First-principles data

crystal; space group; case; functional; remark; result
BeTiB; P-6m2, #187; -; rSCAN; -; "electronic density of states near the Fermi level (within about 0.2 eV) 0.367 states/eV per atom; average Fermi velocity 5.113 10⁵ m/s"
ordered W0.75Mo0.25S1.25Se0.75; Pm, #6; -; GLLB-SC; -; calculated bandgap 1.5 eV
MgZn2O3; P3m1; neutral Mg-on-Zn antisite (site 1 of 2), under +0.75% of biaxial strain in the (0001) plane ({111} on the underlying cubic axes), 24-atom cell, from the pure elements; DFT (PBE); -; formation energy E_f -2.4 eV
6H-CdI2; P-3m1, #164; 2D form, 4 layers; DFT-LDA; -; EA 4.3 eV
ordered Ga0.6Al0.4As; Cm, #8; (010) slab, 4.0 Å film; DFT (PBEsol); -; "average nearest-neighbour interatomic distance 2.407 angstrom; height difference between the highest and lowest nuclei in the film 2.551 angstrom; smallest interatomic separation 2.400 angstrom"
RbAuBr3; C2/m; -; DFT (PBEsol); -; ΔHf -1.0 eV per atom
ordered In0.5Ga0.5P; Pmn21, #31; neutral phosphorus vacancy (V_{P}) (next to 1 Ga and 3 In), under -2.25% of biaxial strain in the (001) plane, 32-atom cell, from the pure elements; DFT-LDA; doubtful: it includes the strain energy of another functional's geometry; formation energy E_f 2.5 eV
Hf2CSn MAX phase; P63/mmc; neutral C vacancy, 32-atom cell, from the pure elements; DFT (PBE); doubtful; formation energy E_f 3.2 eV